Calculated properties

Formula	Space group	Case	Method	Result
tetragonal MoPd5Te	P4/mmm, #123	double counting: fixed, bands: r2scan, kelvin: 600	r2SCAN+DMFT at 600 K with a fixed double counting	minimum of the magnetic-ion character at the VBM and at the CBM (DMFT, 0 if gapless or if the gap is set by a wide band) 0.00 %
trigonal CoNi	P-3m1, #164	j: 0.0, double counting: fixed, bands: pbesol, kelvin: 600	PBEsol+DMFT at 600 K with J = 0 eV and a fixed double counting	minimum of the magnetic-ion character at the VBM and at the CBM (DMFT, 0 if gapless or if the gap is set by a wide band) 0.00 %
tetragonal CaY5Ni2N6	P4mm, #99	double counting: fixed, bands: pbesol, kelvin: 600	PBEsol+DMFT at 600 K with a fixed double counting	minimum of the magnetic-ion character at the VBM and at the CBM (DMFT, 0 if gapless or if the gap is set by a wide band) 0.00 %
epsilon-Fe2N	P-31m	-	PBEsol+DMFT at 600 K	minimum of the magnetic-ion character at the VBM and at the CBM (DMFT, 0 if gapless or if the gap is set by a wide band) 0.00 %
hexagonal Nb5Si3	-	-	PBEsol+DMFT at 600 K with a fixed double counting	minimum of the magnetic-ion character at the VBM and at the CBM (DMFT, 0 if gapless or if the gap is set by a wide band) 0.00 %
cubic Ru2VSi	Fm-3m, #225	double counting: fixed, bands: pbesol, kelvin: 300	PBEsol+DMFT at 300 K with a fixed double counting	minimum of the magnetic-ion character at the VBM and at the CBM (DMFT, 0 if gapless or if the gap is set by a wide band) 0.00 %
L10 NiPd	-	double counting: fixed, bands: pbesol, kelvin: 600	PBEsol+DMFT at 600 K with a fixed double counting	minimum of the magnetic-ion character at the VBM and at the CBM (DMFT, 0 if gapless or if the gap is set by a wide band) 0.00 %
cubic SrCuO3	-	double counting: following, bands: pbesol, kelvin: 600	PBEsol+DMFT at 600 K	minimum of the magnetic-ion character at the VBM and at the CBM (DMFT, 0 if gapless or if the gap is set by a wide band) 0.00 %
cubic LiMn2Ga	Fm-3m, #225	double counting: fixed, bands: r2scan, kelvin: 600	r2SCAN+DMFT at 600 K with a fixed double counting	minimum of the magnetic-ion character at the VBM and at the CBM (DMFT, 0 if gapless or if the gap is set by a wide band) 0.00 %; average long-lived magnetic moment of the Mn atoms from DMFT 3.42 Bohr magnetons
cubic MnN	F-43m, #216	double counting: following, bands: pbesol, kelvin: 600	PBEsol+DMFT at 600 K	minimum of the magnetic-ion character at the VBM and at the CBM (DMFT, 0 if gapless or if the gap is set by a wide band) 0.00 %; average long-lived magnetic moment of the Mn atoms from DMFT 3.10 Bohr magnetons
orthorhombic La5CoGa2	Pbam, #55	-	PBEsol+DMFT at 600 K with a fixed double counting	minimum of the magnetic-ion character at the VBM and at the CBM (DMFT, 0 if gapless or if the gap is set by a wide band) 0.00 %
La3TiBi5	P63/mcm	double counting: fixed, kelvin: 600	PBEsol+DMFT at 600 K with a fixed double counting	minimum of the magnetic-ion character at the VBM and at the CBM (DMFT, 0 if gapless or if the gap is set by a wide band) 0.00 %